At the scalar-relativistic LDA level, a single gas-phase pair of neutral Be and F atoms (lowest-energy electronic solution found, vs. two non-interacting atoms) (remark: not checked against measurements) shows an interaction potential at an internuclear distance of 0.25 Å of 566.1 eV, an interaction potential at an internuclear distance of 0.3 Å of 379.3 eV, an interaction potential at an internuclear distance of 0.35 Å of 268.2 eV, an interaction potential at an internuclear distance of 0.4 Å of 199.1 eV, an interaction potential at an internuclear distance of 0.45 Å of 153.8 eV and an interaction potential at an internuclear distance of 0.5 Å of 118.9 eV.
At the scalar-relativistic PBE0 level, a single gas-phase pair of neutral P and Zn atoms (lowest-energy electronic solution found, vs. two non-interacting atoms) (remark: not checked against measurements) shows an interaction potential at an internuclear distance of 0.5 Å of 875.3 eV, an interaction potential at an internuclear distance of 0.6 Å of 504.2 eV, an interaction potential at an internuclear distance of 0.7 Å of 283.7 eV, an interaction potential at an internuclear distance of 0.8 Å of 164.1 eV, an interaction potential at an internuclear distance of 0.9 Å of 99.60 eV and an interaction potential at an internuclear distance of 1 Å of 63.31 eV.